DFT results

crystal & space group & method & near-Fermi-level density of states (DOS, window half-width ≈ 0.2 eV) [states/eV per atom] \\
\hline
tetragonal MgYScCo2 & No. 119 & mBEEF & 0.552 \\